Calculated properties

Compound, Functional, Remark, log10 of the free hole concentration p in cm⁻³, Acceptor depth [eV], Compensating charge density (log10 of the value in cm⁻³), Supersaturation Δμ [eV]
"4H-SiC, doped with 10^19 cm⁻³ Al, grown at 1800 °C with anion share 0.5 and 10^−1 bar of hydrogen, annealed at 1200 °C", r2SCAN, "hydrogen from H2 or its compound with the anion, whichever gives it the lower chemical potential", 18.25, 0.160, 13.34, -0.957